Task: estimate the HSEsol result for a neutral Al-on-Zr antisite in Zr2FeAl3 (space group R-3m) (24-atom cell).
Answer: density of electronic states g(E) within roughly 0.4 eV on either side of the Fermi level 0.408 states/eV per atom, DOS spin polarization near E_F 12.98 %, net spin magnetisation per cell 9.254 Bohr magnetons and largest single-site spin moment (m_max) 2.927 Bohr magnetons

Q: What does r²SCAN give for B11 TiAg (space group P4/nmm)?
A: The density of electronic states g(E) within roughly 0.4 eV on either side of the Fermi level is 0.518 states/eV per atom.

Task: estimate the mBEEF result for a neutral Cu vacancy in tetragonal AuCu2La2 (space group P4/mbm) (30-atom cell, μ_i = μ_i(pure element)) (remark: doubtful: it includes the strain energy of another functional's geometry).
Answer: defect formation energy 0.21 eV

Q: What does LDA give for a Bi-on-Te substitution in trigonal HgSe3TeZn3 (space group P3m1) (substitution level 1/4) (remark: doubtful: it includes the strain energy of another functional's geometry)?
A: The ΔE_sub is 0.79 eV.